{"formula": "low-density non-crystalline InGaZnO4 (mass density 5.24 g/cm³)", "case": "Zn atom (bonded to 4 O at 1.94 to 2.00 Å), defect-free, quenched sample 7", "xc": "LAK on r2SCAN geometries", "remark": "such values missed their lab check; a learned potential made the glass", "quadrupole coupling C_Q of ⁶⁷Zn [MHz]": -10.1}
{"formula": "β-Si3N4", "case": "Ge replacing N, on the N site with 3 Si neighbours at a mean 1.73 Å, net spin 0 μB at charge +3 and 1 μB at charge +2, in a metastable form at charge +3", "xc": "r²SCAN", "remark": "one charge is never the lowest (negative U); one vibration describes it poorly; one charge would lose its carrier to a band; such values missed their lab check", "effective phonon energy (charge +3, along the +3/+2 configuration coordinate) [meV]": 35, "Huang Rhys factor (charge +2, from the geometry of charge +3)": 40, "effective phonon energy (charge +2, along the +3/+2 configuration coordinate) [meV]": 38, "emission width at 0 K (electron capture at charge +3) [eV]": 0.47}
{"formula": "TS(Nb(CH3)3Cl2 + SiH4 → Nb(SiH3)(CH3)3Cl + HCl, gas-phase silylation)", "case": "singlet path", "xc": "ωB97X-D3(BJ)", "magnitude of the imaginary frequency [cm-1]": 71, "total Hirshfeld charge on the first reactant's atoms [e]": 0.04}
{"formula": "a single Mo adatom on Cu(100)", "xc": "r2SCAN+rVV10", "distance to the nearest Cu atom (at the easiest hop's saddle) [Å]": 2.50, "height above the clean surface's outermost atom (at the easiest hop's saddle) [Å]": 2.03, "Bader charge (at the easiest hop's saddle) [e]": 0.35, "magnitude of its Hirshfeld spin moment (at the easiest hop's saddle) [μB]": 4.37}
{"formula": "polar o-ZrO2 with 3.12% of the cations replaced by Ge", "case": "stress-free, one quasi-random Zr31GeO64 cell", "xc": "HSE", "remark": "not checked against measurements", "lattice constant a [Å]": 5.283, "lattice constant b [Å]": 5.047, "lattice constant c [Å]": 5.076}
{"formula": "α-quartz SiO2", "sg": "P3_221", "case": "C replacing Si, net spin 1 μB at charge -1 and 0 μB at charge -2", "xc": "HSE06 + one-dimensional multiphonon theory", "remark": "it has rearranged away from the named sites; one charge is never the lowest (negative U); the same atoms are lower as another defect; a lower electronic state was found; the repulsion is overstated; depends on where the coupling is taken; such values missed their lab check badly, and real capture can be far faster", "direct multiphonon capture cross-section at 300 K (electron capture at charge -1) [cm²]": 1.4e-23, "direct multiphonon capture cross-section at 450 K (electron capture at charge -1) [cm²]": 1.4e-21, "direct multiphonon capture coefficient at 300 K (electron capture at charge -1) [cm³/s]": 2.4e-16, "activation energy of the capture cross-section near 300 K (electron capture at charge -1) [eV]": 0.33}
{"formula": "gaseous GaH2", "case": "name: gallium dihydride", "xc": "ωB97M-V//ωB97X-D3(BJ)", "remark": "not checked against measurements", "vertical ionization energy [eV]": 7.94, "adiabatic ionization energy [eV]": 6.96, "vertical electron affinity [eV]": 0.73, "adiabatic electron affinity [eV]": 1.18, "anion vertical detachment energy [eV]": 1.53}
{"formula": "unsupported 4-cation-layer ZrO2 (001) slab cleaved from the tetragonal P42/nmc phase", "case": "indexed on a 3.6 × 3.6 × 5.2 Å cell, with 2 H2O taken up on each face per 26 Å² cell", "xc": "r2SCAN+rVV10", "remark": "not checked against measurements; the film left that phase as it relaxed, and what it became depends on the search; sensitive to the arrangement of H", "magnitude of the difference between its faces' vacuum levels [eV]": 0.00}
{"formula": "pristine Ru(0001)", "case": "reaction [C5H6O2]H* + RuCpEt(CO)2 → [C5H6O2]Ru(C5H5)(CO)2* + C2H6 (RuCpEt(CO)2 = dicarbonyl(cyclopentadienyl)(ethyl)ruthenium) at a full inhibitor layer of acetylacetone (enol) (bound by Hacac → C5H7O2* + ½ H2; 2.5 per nm²), 1.57 nm² cell, gas at 10 Pa", "xc": "transition-state theory on r2SCAN+rVV10", "remark": "not checked against measurements; an upper limit; assumes that the by-product leaves freely; the final products' energy is unknown; with estimated vibrations", "log10 of the net rate per site in s⁻¹, ignoring competing reactions (150 °C)": -17.4, "log10 of the net rate per site in s⁻¹, ignoring competing reactions (250 °C)": -14.6, "log10 of the net rate per site in s⁻¹, ignoring competing reactions (350 °C)": -12.7}
{"formula": "a-HfO2 with a surface OH coverage of 6.7 per nm²", "case": "reaction [C4H9S]* + Hf(OtBu)4 → OtBu* + [C4H9S]Hf(OtBu)3 (Hf(OtBu)4 = tetrakis(tert-butoxo)hafnium) at a full inhibitor layer of butanethiol (bound by BuSH + OH* → C4H9S* + H2O; 3.3 per nm²), less one molecule per cell,, 1.19 nm² cell, gas at 10 Pa", "xc": "transition-state theory on ωB97M-V//r2SCAN+rVV10", "remark": "not checked against measurements; crowded by its periodic images; in the adsorbed product the ligand only bridges to the surface; no saddle was found; one patch of a glass that a learned potential made; the products lie above the transition state; with estimated vibrations", "log10 of the net rate per site in s⁻¹, ignoring competing reactions (150 °C)": -13.9, "log10 of the net rate per site in s⁻¹, ignoring competing reactions (250 °C)": -11.0, "log10 of the net rate per site in s⁻¹, ignoring competing reactions (350 °C)": -9.0}
{"formula": "a shorted capacitor of polar (Pca21) Hf0.5Zr0.5O2 (001) between Si-ended CoSi2(001) electrodes", "case": "8 cation planes thick, ordered alloy, fluorite-type CoSi2 strained to fit the film, abrupt single-domain model, polarization counted from cubic fluorite, with 1 O removed for each outermost cation at its top interface, polarized toward the top interface", "xc": "TASK on r2SCAN+rVV10 geometries", "remark": "not checked against measurements; the electrode is strained by up to 5.1%", "out-of-plane electric field in the film (negative if it opposes the polarization) [MV/cm]": -6.9}
{"formula": "surface reaction CH2N(CH)CHC* → CH2N(C)CHC* + H* on the Ni-terminated δ-Ni2Si(100) surface (axes b < a < c)", "xc": "harmonic transition-state theory on RPBE//rev-vdW-DF2", "log10 of the forward rate constant in s⁻¹ (200 °C)": 3.8, "log10 of the forward rate constant in s⁻¹ (300 °C)": 5.4, "log10 of the forward rate constant in s⁻¹ (400 °C)": 6.6, "log10 of the backward rate constant in s⁻¹ (300 °C, per site at unit coverages)": 8.2}
{"formula": "breakdown of CHNH already adsorbed on Co/Si-terminated CoSi(100) into CH* and NH*", "xc": "optB88-vdW//rev-vdW-DF2", "remark": "not checked against measurements", "reaction energy (each species adsorbed separately) [eV]": -0.06}
{"formula": "clean TiN (100) facet", "case": "reaction ethanedithiol → C2H5S2* + H* (by S-H scission, with the H going to the surface's N; ethanedithiol = 1,2-ethanedithiol), 1.16 nm² cell, gas at 10 Pa", "xc": "transition-state theory on rev-vdW-DF2//r2SCAN+rVV10", "remark": "this method missed its lab check on sticking probabilities; its electronic state is in doubt; the product can fall back, so it assumes a further step that takes 1 s", "log10 of the net rate per site in s⁻¹, ignoring competing reactions (150 °C)": 0.6, "log10 of the net rate per site in s⁻¹, ignoring competing reactions (250 °C)": -2.1, "log10 of the net rate per site in s⁻¹, ignoring competing reactions (350 °C)": -3.9, "log10 of the net rate per site in s⁻¹, ignoring competing reactions (450 °C)": -5.3}
{"formula": "free pair of neutral silicon and yttrium atoms", "case": "lowest electronic state found, the interaction energy over the bare nuclei's repulsion", "xc": "scalar-relativistic r2SCAN", "remark": "not checked against measurements", "screening function (1.8 Å apart)": 0.000470, "screening function (2 Å apart)": -0.000193, "screening function (2.2 Å apart)": -0.000527}
{"formula": "WSi2", "sg": "I4/mmm", "case": "Al substituting for W at the (110) stacking fault, with a shift of 1/4[1-11]", "xc": "r²SCAN", "remark": "not checked against measurements", "segregation energy (on the site nearest the fault plane, negative if bound) [eV]": -0.292}
{"formula": "aqueous reaction H3PO4 + Al(OH)2(NHAl(OH)2(H2O))(H2O) → P(O)(OH)2(OAl(OH)2(H2O)) + Al(OH)2(NH2)(H2O)", "case": "undissociated molecules at 1 mol/L in pure water, no explicit solvent", "xc": "LC-ωPBE-D3(BJ)/SMD//B3LYP-D4", "remark": "checked against only a few measurements", "Gibbs energy of reaction at 25 °C [kJ/mol]": -70.5}
{"formula": "the gas-phase reaction GaCl2(StBu) → GaCl2(SH) + Me2C=CH2", "xc": "transition-state theory on ωB97M-V//PBE0-D3(BJ)", "remark": "not checked against measurements", "log10 of the high-pressure rate constant in s⁻¹ (200 °C)": -7.6, "log10 of the high-pressure rate constant in s⁻¹ (300 °C)": -3.7, "log10 of the high-pressure rate constant in s⁻¹ (400 °C)": -1.0}
{"formula": "free pair of neutral chlorine and iron atoms", "case": "lowest electronic state found", "xc": "scalar-relativistic r2SCAN", "highest occupied orbital energy (1.8 Å apart) [eV]": -4.42}
{"formula": "amorphous In-Zn mixed oxide with a molar In-to-Zn ratio of 5:1", "case": "In atom (neighbours O at 2.10, 2.10, 2.15 and 2.19 Å; H at 1.87 Å; nearest metal Zn at 2.92 Å; 1.87 Å from the defect) at interstitial H (charge -1; as H on metal; nearest metals In at 1.9 Å, In at 2.0 Å, In at 2.2 Å, In at 3.2 Å and Zn at 3.3 Å)", "xc": "HSE06 on r2SCAN geometries", "remark": "such values missed their lab check, which had only other elements; a learned potential made the glass; usually not the lowest form at this charge; the sign means little, as η is near 1", "quadrupole coupling C_Q of ¹¹⁵In [MHz]": 176, "field-gradient asymmetry η": 0.96}
{"formula": "Pd5ZnP", "sg": "P4/mmm", "xc": "r2SCAN with spin–orbit coupling", "remark": "not checked against measurements", "ballistic conductance per area (across the (001) plane) [×10¹⁵ S/m²]": 0.547, "ballistic conductance per area (across the (100) plane) [×10¹⁵ S/m²]": 0.414, "ballistic conductance per area (across the (110) plane) [×10¹⁵ S/m²]": 0.455, "ballistic conductance per area (across the (101) plane) [×10¹⁵ S/m²]": 0.481, "ballistic conductance per area (across the (111) plane) [×10¹⁵ S/m²]": 0.481, "ballistic conductance per area (mean over all planes) [×10¹⁵ S/m²]": 0.489}
{"formula": "Si(110) with a monolayer of H (one on each outermost Si atom)", "case": "etch step (*Si)(*SiH)2SiBr + HF(g) → (*Si)(*SiH)SiBrF + *SiH2 (HF breaking the Si-Si chain bond), 1.25 nm² cell", "xc": "r2SCAN+rVV10", "remark": "its k-points omit Γ, so the gap may be too wide", "highest occupied level of the slab (before the step, relative to vacuum) [eV]": -5.47, "lowest unoccupied level of the slab (before the step, relative to vacuum) [eV]": -3.39}
{"formula": "HexSH adsorbed on W(110), with half a layer of O in threefold hollows (2×1)", "case": "coverage 0.88 per nm², intact", "xc": "r2SCAN+rVV10", "remark": "at best metastable, as a reacted form is lower in r2SCAN+rVV10", "shortest bond from adsorbate S to surface W [Å]": 2.42, "largest change in S-C bond length on adsorption [Å]": 0.018, "largest change in S-H bond length on adsorption [Å]": 0.013}
{"formula": "zinc-blende SiGe", "case": "Cu interstitial, an ordered alloy, charge 0, spin 1/2, about Td symmetry, nucleus: Cu with 4 Si at 2.45 Å and 6 Ge at 2.80 to 2.81 Å, part of the defect and with the most spin", "xc": "PBEsol on HSE06 geometries", "remark": "transition-metal guests' couplings missed their lab check; probably depends on the cell's size", "isotropic ⁶³Cu hyperfine coupling a [MHz]": 1566, "axial ⁶³Cu hyperfine coupling b (A∥ = a + 2b) [MHz]": 0.00}